First-principles data

1. tetragonal Pt<sub>4</sub>Cu in #87: EAM (force field) (remark: without LO-TO splitting) highest phonon wavenumber at q = 0 (without LO–TO splitting) 187 cm^-1
2. Heusler InAg<sub>2</sub>Y: PBEsol+SOC density of states within about 0.4 eV of the Fermi energy 0.361 states/eV per atom
3. orthorhombic GaInY<sub>2</sub>N<sub>4</sub> in #38: r2SCAN+D3(BJ) static k value 12.6
4. VSTe in P-6m2: r2SCAN+D3(BJ) volume per atom 21.2 Å^3/atom